Si3H8(ads) → SiH3SiH2SiH2(ads) + H(ads) on NiSi(111) with mixed Ni/Si termination was studied in harmonic transition-state theory on r²SCAN+rVV10//rev-vdW-DF2 (remark: the same calculation in rev-vdW-DF2 missed its lab check on barriers), where its log10 of the forward rate constant in s⁻¹ at 200 °C equals 13.0, its log10 of the forward rate constant in s⁻¹ at 300 °C equals 13.1, its log10 of the forward rate constant in s⁻¹ at 400 °C equals 13.1, its log₁₀(k_−1/s⁻¹), reverse step, per site with θ = 1 for each reacting adsorbate, T = 300 °C equals 1.6 and its log₁₀ of the surface reaction probability per collision from the gas phase at 300 °C equals 0.0. ClF3 on clean Rh(111) (coverage 1.01 per nm², reacted: split into Cl (on Rh) and 3 × F (on Rh), 3 Cl-F bonds opened) was studied in rev-vdW-DF2 (remark: the same calculation in r2SCAN+rVV10 missed its lab check), where its energy change on reactive adsorption of the gas-phase molecule (negative if exothermic) equals -7.48 eV. Within r2SCAN meta-GGA, BaNb4O6 (P4/mmm) (r2SCAN structure) is found to have a ballistic conductance per unit area across the (001) plane of 0.252 ×10¹⁵ S/m², a ballistic conductance per unit area across the (100) plane of 0.329 ×10¹⁵ S/m², a ballistic conductance per unit area across the (110) plane of 0.284 ×10¹⁵ S/m², a ballistic conductance per unit area across the (101) plane of 0.331 ×10¹⁵ S/m² and a ballistic conductance per unit area across the (111) plane of 0.304 ×10¹⁵ S/m². A Ga atom (bonded to 4 O; 3.39 Å from the defect) at interstitial H (charge -1; as H on metal; nearest metals Zn at 1.7 Å, Zn at 1.7 Å, Zn at 2.4 Å, Zn at 3.1 Å and In at 3.1 Å) in a-In–Ga–Zn–O with cation ratio In:Ga:Zn = 1:3:2 was studied in r2SCAN meta-GGA (remark: not checked against measurements; a learned potential made the glass; usually not the lowest form at this charge; without the cell's charged background, about 0.2 eV higher per unit of positive charge; with the core hole its sign may differ), where its initial-state gallium 1s core-electron binding energy minus its mean value in the film without defects equals 0.25 eV and its Ga 1s binding energy shift without final-state effects, relative to the same atom in the absence of the defect equals 0.12 eV. Within transition-state theory on r²SCAN+rVV10, tetrakis(dimethylamido)hafnium adsorbed on a full inhibitor layer of hexafluoroacetylacetone (enol) (bound by Hhfac → C5HO2F6* + ½ H2; 2.5 per nm²) on clean Ru(0001) surface (simulation cell cross-section 1.57 nm²) (remark: not checked against measurements; with estimated vibrations) is found to have an Arrhenius desorption activation energy of the intact molecule at 250 °C of 0.76 eV, a log10 of the frequency factor for molecular desorption in s⁻¹ at 250 °C of 19.1, a log10 of the rate coefficient for molecular desorption in s⁻¹ at 150 °C of 10.0, a log10 of the rate coefficient for molecular desorption in s⁻¹ at 250 °C of 11.8 and a log10 of the rate coefficient for molecular desorption in s⁻¹ at 350 °C of 12.9. nitrogen substituting for oxygen in amorphous indium gallium zinc oxide (In:Ga:Zn = 1:4:1) (mean of the values at the individual sites) was studied in r2SCAN meta-GGA (remark: a learned potential made the glass; not checked against measurements, and a related check on crystals missed), where its ΔE_rxn of O vacancy filling (½N2 reference, charge 0 → -1, EF = EC, negative when favored) equals -0.11 eV and its ΔE_rxn of O vacancy filling (½N2 reference, charge +2 → -1, EF = EC, negative when favored) equals -0.27 eV. Mo at the Co position (MoCo) in CoSi (No. 198) was studied in r2SCAN meta-GGA, where its relaxation volume in a 216-site supercell equals 10.6 Å^3, its shortest defect–Si distance equals 2.34 Å and its Bader charge of the Mo defect atom equals -0.03 e. The reaction Al(CH3)3* → Al vacancy + Al(CH3)3(g) at a top Al atom (originally bonded to 2 O and 2 F) on amorphous Al2O3 (7.2 F nm⁻²) (1.11 nm^2 surface supercell) was studied in HSE06-D3(BJ)//r²SCAN+rVV10 (remark: not checked against measurements; a state may be metastable; one patch of a glass that a learned potential made; the surface is metastable, as it has a lower form), where its energy cost of releasing the etch product from the surface into the gas phase equals 1.54 eV. TaPt2 (Cmcm) (r2SCAN structure, axes c < b < a) was studied in r²SCAN + Boltzmann transport with a constant mean free path (remark: not checked against measurements), where its transverse orbital magnetoresistance ratio averaged over three axes for field times mean free path of 100 T nm equals 0.52 %, its transverse orbital magnetoresistance ratio averaged over three axes for field times mean free path of 1000 T nm equals 25 %, its longitudinal orbital MR (three-axis average, field × mean free path = 100 T nm) equals 0.27 % and its longitudinal orbital MR (three-axis average, field × mean free path = 1000 T nm) equals 9.0 %. gaseous AlCl(NHtBu) (name: (tert-butylamido)chloroaluminium) was studied in ωB97M-V//ωB97X-D3(BJ), where its aluminum 3s content of the orbital vacated by vertical electron removal equals 44 %, its aluminum 3p content of the orbital vacated by vertical electron removal equals 25 %, its chlorine 3p content of the orbital vacated by vertical electron removal equals 12 %, its nitrogen 2p content of the orbital vacated by vertical electron removal equals 5 %, its proportion of the orbital vacated on vertical ionisation lying outside the occupied shells of the free atoms equals 7 % and its rms radius of the hole orbital for vertical ionization equals 1.8 Å. a single In adatom on bare InP(110) was studied in r²SCAN+rVV10, where its d_min(adatom–P) at the lowest-energy adsorption site equals 2.98 Å, its adsorption height at the most stable site, measured from the clean surface's topmost atom equals 1.36 Å, its Bader charge in the most favourable adsorption site equals 0.42 e and its unsigned Hirshfeld spin moment of the adatom in its ground-state adsorption site equals 0.37 μ_B. Within BEEF-vdW on rev-vdW-DF2 geometries, an ordered monolayer of the silanetriol C12H25F3O3Si (O-H* + R-Si(OH)3 → O-Si(OH)2R* + H2O, R = 12,12,12-trifluorododecyl) on silanol-terminated (101) alpha-cristobalite SiO2 with 4.9 Q³ Si-OH sites per nm² (2.45 molecules/nm², 1 per cell) (remark: not checked against measurements; the silanes aren't cross-linked) is found to have an energy change per molecule on reaction of the gas with the uncoated surface (negative if energy is released) of -1.51 eV. Within B2GP-PLYP-D3(BJ)//ωB97X-D3(BJ), gaseous SnMe2(OMe) (name: methoxodimethyltin) (remark: not checked against measurements) is found to have a vertical ionization potential of 7.40 eV, an IE_ad of 6.47 eV, a vertical first electron affinity of 1.27 eV, an adiabatic electron affinity (AEA) of 1.93 eV and an anion vertical electron detachment energy (VEDE) of 2.46 eV. Hf(HN(CH3)2)(N(CH3)2)2(NH) adsorbed on Hf/N-terminated HfN(100) was studied in r²SCAN+rVV10//rev-vdW-DF2 (remark: the same calculation in rev-vdW-DF2 missed its lab check; the program warned about an electronic state), where its formation energy ΔEf with respect to solid hafnium and gaseous CH4, NH3 and H2 equals 0.22 eV. Within DD-PBE0 on HSE06 geometries, the H-vacancy pair (H(i)–V(Si)) in diamond cubic Si (No. 227) (charge 0, spin 1/2, about Cs symmetry, nucleus: Si with 4 Si at 2.35 to 2.36 Å, 5.89 Å from the atom with the most spin) (remark: the isotropic part lacks core polarization) is found to have a Fermi-contact hyperfine coupling a for silicon-29 of -12.3 MHz and an axial component b of the ²⁹Si hyperfine tensor (A∥ = a + 2b) of -1.95 MHz. Pt at the Si position (PtSi) in beta-SiC was studied in HSE06 hybrid DFT, where its most positive thermodynamically stable charge state equals 2 e and its lowest charge state that is stable equals -1 e. The Ga vacancy (VGa) in zinc-blende GaAs (No. 216) (charge -3, atom: Ga with 4 As at 2.42 to 2.49 Å, 3.9 Å from the defect) was studied in HSE06 ΔSCF on r²SCAN geometries (remark: such values missed their lab check, which had only other elements; one k-point can split like atoms by about 0.3 eV), where its Ga 2p core-level shift relative to the perfect crystal equals -0.84 eV. A vacancy of As next to interstitial H in CuAu-I ordered InGaAs2 (P-4m2) (In and Ga in alternate (001) planes (the real alloy is mostly random), charge 0, Cs symmetry, local vibrational mode: the highest of 3, mainly a stretch of Ga-H) was studied in r2SCAN meta-GGA (remark: the structure may be metastable in r2SCAN), where its anharmonic fundamental wavenumber without mode coupling equals 1799 cm⁻¹, its first-overtone band position including anharmonicity equals 3518 cm⁻¹, its anharmonic fundamental ν01 after H → D isotopic substitution equals 1297 cm⁻¹, its ν(H)/ν(D) (anharmonic) equals 1.387 and its percentage change in wavenumber from harmonic to anharmonic equals -4.3 %. Within LDA on r²SCAN+rVV10 geometries, a freestanding (011)-oriented ZrO2 thin film 6 cation layers thick, cut from the ferroelectric orthorhombic Pca2_1 phase (polar axis: c, supercell: 1×2, negative-to-positive face transfer: 1 O²⁻ per 76 Å²) (remark: not checked against measurements) is found to have a specific surface energy (mean of both faces) of 1.68 J m⁻², a ΔE_tot w.r.t. the bulk P21/c phase of 699.8 meV per cation, a parent-crystal ΔE vs. bulk monoclinic (P21/c) of 40.1 meV per cation and a vacuum level step across the film (positive-polarization side minus negative-polarization side) of 0.28 eV. Within transition-state theory on rev-vdW-DF2//r²SCAN+rVV10, the reaction Ru(tmm)(CO)3 → Ru(tmm)(CO)2* + CO (Ru(tmm)(CO)3 = tricarbonyl(trimethylenemethane)ruthenium) at a full inhibitor layer of bis(dimethylamino)dimethylsilane (bound by SiMe2(NMe2)2 + H* → SiC4H12N* + C2H7N; 1.9 per nm²) on disordered RuO2 layer on Ru(0001), with 3.8 OH per nm² (a model of ruthenium's native oxide) (10 Pa gas pressure, 1.57 nm² cell) (remark: not checked against measurements; a spectator ligand has slipped on or left its metal; from a constrained structure, not a true saddle; its electronic state is in doubt; one patch of a glass that a learned potential made; the constraint may raise the top; the true top may be higher; with estimated vibrations) is found to have a log10 of the net rate per site in s⁻¹ at 150 °C, for this reaction in the absence of competing ones of -31.3, a log10 of the net rate per site in s⁻¹ at 250 °C, for this reaction in the absence of competing ones of -25.6 and a log10 of the net rate per site in s⁻¹ at 350 °C, for this reaction in the absence of competing ones of -21.6. Within ωB97X-D3(BJ), gaseous CBrI⁻ (doublet, anion of: bromoiodomethylene) is found to have a harmonic frequency 1 of 3 (lowest to highest) of 129 cm⁻¹, a harmonic frequency 2 of 3 (lowest to highest) of 429 cm⁻¹ and a harmonic frequency 3 of 3 (lowest to highest) of 486 cm⁻¹. Within RPBE, a 6-atom Rh cluster on the bare TaC(100) surface (most stable cluster geometry obtained, surface reaction not included) (remark: the same calculation in r2SCAN+rVV10 missed its lab check; a larger cell may hold a lower, longer shape) is found to have a binding energy per atom relative to isolated adatoms (positive = bound) of 0.39 eV, a binding energy of one atom to the rest of the adsorbed cluster, relative to an isolated adatom (positive if bound) of 0.56 eV, an excess energy per atom relative to the bulk metal of 0.36 eV, a cohesive energy per atom of the adsorbed cluster, including its bonding to the surface, vs. free atoms (positive = bound) of 4.63 eV, an E_frag (4 + 2 atoms, fragments adsorbed) of 0.57 eV and an E_frag (3 + 3 atoms, fragments adsorbed) of 0.46 eV. Within HSE06-D3(BJ)//r²SCAN+rVV10, the ligand transfer F* + SiHCl(CH3)2 → Cl* + SiHF(CH3)2, which hands Cl to a top Zr atom (originally bonded to 6 F) on β-ZrF4(100) (1.54 nm² cell) (remark: r2SCAN+rVV10 missed its lab check on barriers) is found to have an Ea from the adsorbed state of 0.88 eV, a relative energy of the transition state, with the separated reactants as zero of -0.02 eV, an Ea,rev (from the adsorbed products) of 0.91 eV and an overall barrier height with desorption, max(Ej − Ei) for state j after state i of 0.88 eV. Within B2GP-PLYP-D3(BJ)//ωB97X-D3(BJ), the gas-phase dissociative ionization e⁻ + TaCl(OMe) → TaCl⁺ + OCH3 + 2 e⁻ (remark: not checked against measurements; a ground state's spin is unsure) is found to have a thermochemical onset at 0 K of 13.00 eV.